When ordered Mg0.4Zn0.6O (space group Cm, No. 8) is calculated with r2SCAN, the formation energy is -2.2 eV per atom.